Simulation summary

Sc5C3As (space group Pbam) by DFT (r2SCAN) => density 3.95 g/cm³, energy above competing phases 23 meV/atom, cohesive energy 5.94 eV/atom, states at Fermi level 0.05 per eV per atom